First-principles data

ZnSe (zinc selenide) (P63/mmc)
functional: DFT (PBEsol)
DOS within ~0.2 eV of E_F: 0.158 states/eV per atom
average v_F: 3.628 10⁵ m/s
energy relative to zinc blende: 271.6 meV atom⁻¹

ZnPt2MgBa (I-4m2)
functional: DFT (PBEsol)
DOS within ~0.2 eV of E_F: 0.358 states/eV per atom
G_H: 27.94 GPa
Hill-averaged Young's modulus: 75.18 GPa
elastic stiffness coefficient c11: 110.9 GPa
elastic stiffness coefficient c12: 50.00 GPa
elastic stiffness coefficient c13: 73.42 GPa

Sn2NiLaGe (I4mm)
functional: HISS
DOS within ~0.2 eV of E_F: 0.212 states/eV per atom

RhMn2B2 (Cmmm)
functional: LAK
DOS within ~0.2 eV of E_F: 0.341 states/eV per atom
spin polarization around the Fermi energy: 38.52 %
largest on-site spin moment: 3.274 μ_B

Mo2W7 (P-3m1), on the lattice of Ti2W7
functional: DFT-LDA
DOS within ~0.2 eV of E_F: 0.512 states/eV per atom

HfIrSn (F-43m)
functional: DFT (PBEsol)
DOS within ~0.2 eV of E_F: 1.318 states/eV per atom
average v_F: 2.618 10⁵ m/s
G_H: 47.44 GPa
Hill-averaged Young's modulus: 129.4 GPa
elastic stiffness coefficient c11: 232.3 GPa
elastic stiffness coefficient c12: 122.0 GPa

Rh3Nb2W (P4/mmm)
functional: DFT-LDA
DOS within ~0.2 eV of E_F: 0.778 states/eV per atom

ordered Hf1.5Zr0.5CN (P4mm), on the lattice of Hf3TiC2N2
functional: BEEF-vdW
DOS within ~0.2 eV of E_F: 0.196 states/eV per atom

Zr2In (I4/mmm)
functional: DFT (r2SCAN)
DOS within ~0.2 eV of E_F: 0.965 states/eV per atom
average v_F: 3.541 10⁵ m/s
intraband plasma frequency ω_p (isotropic average): 4.665 eV
ω_p (basal plane): 4.916 eV
bare c-axis plasma frequency ω_p,c: 4.117 eV
orientationally averaged ρλ figure of merit: 10.79 10⁻¹⁶ Ω m²

Pt3NiTa6 (Amm2), +1.5% biaxial strain in the (100) plane, other dimensions held
functional: DFT (PBEsol)
DOS within ~0.2 eV of E_F: 0.801 states/eV per atom
ΔE vs. the undeformed cell: 11.97 meV atom⁻¹
direction-averaged in-plane stress σ_ip (positive for tension): 7.452 GPa

AlB2-type MgB2 (P6/mmm)
functional: HSE03
DOS within ~0.2 eV of E_F: 0.192 states/eV per atom
average v_F: 9.813 10⁵ m/s

In2CoPd (Fm-3m)
functional: DFT-LDA
DOS within ~0.2 eV of E_F: 0.750 states/eV per atom
average v_F: 4.300 10⁵ m/s
spin polarization around the Fermi energy: -20.15 %
largest on-site spin moment: 0.337 μ_B

AlAuLa (C2/m)
functional: LAK
DOS within ~0.2 eV of E_F: 0.536 states/eV per atom

PtLaAg (P4/nmm), on the lattice of MgLaPt
functional: BLYP
DOS within ~0.2 eV of E_F: 0.476 states/eV per atom

Zn2Al4Ca3 (P-62m), on the lattice of Ca3Al4Sn2
functional: hybrid DFT (HSE06)
remark: doubtful
DOS within ~0.2 eV of E_F: 0.358 states/eV per atom

Ti3AsN (P63/mmc)
functional: AM05
DOS within ~0.2 eV of E_F: 1.153 states/eV per atom

HfVS3Se (P3m1)
functional: r²SCAN+rVV10
DOS within ~0.2 eV of E_F: 0.251 states/eV per atom
spin polarization around the Fermi energy: 86.35 %
largest on-site spin moment: 1.294 μ_B

rock-salt vanadium carbide, +3.38% shear strain between [110] and [001]
functional: rVV10
DOS within ~0.2 eV of E_F: 0.595 states/eV per atom
average v_F: 4.457 10⁵ m/s
ΔE vs. the undeformed cell: 5.906 meV atom⁻¹
shearing stress (τ): 6.167 GPa

PtIrGe (P-62m)
functional: PBEsol+SOC
DOS within ~0.2 eV of E_F: 0.772 states/eV per atom

Y2LaInO (P4/mmm)
functional: mBEEF
DOS within ~0.2 eV of E_F: 0.652 states/eV per atom

ZrTaNiSi3 (Amm2)
functional: hybrid DFT (HSE06)
DOS within ~0.2 eV of E_F: 0.322 states/eV per atom

ordered RhNiAs0.5P0.5 (P4mm)
functional: hybrid DFT (HSE06)
DOS within ~0.2 eV of E_F: 0.099 states/eV per atom

WTaAs2 (Imm2)
functional: DFT (PBEsol)
DOS within ~0.2 eV of E_F: 0.364 states/eV per atom
average v_F: 4.971 10⁵ m/s
G_H: 105.3 GPa
Hill-averaged Young's modulus: 270.1 GPa
ν_VRH: 0.282
polycrystalline P-wave velocity: 5.178 km s⁻¹

TiZnAl (P-6m2), on the lattice of TiZnGa
functional: HSEsol
DOS within ~0.2 eV of E_F: 0.302 states/eV per atom
average v_F: 4.978 10⁵ m/s